r²SCAN+U gives Cr3Cu3Li4Te2O16 (space group #1) a 5p-projected electron count per Te site in the occupied bands of 1.3, an occupied Te 5p band centre relative to the VBM of -6.59 eV, a 2p-projected electron count per O site in the occupied bands of 5.1 and an occupied O 2p band centre relative to the VBM of -3.68 eV.